DFT results

With r²SCAN, we obtain for GeSiC3 in Imm2 (at 5 GPa) a density of states within about 0.2 eV of the Fermi energy of 0.065 states/eV per atom.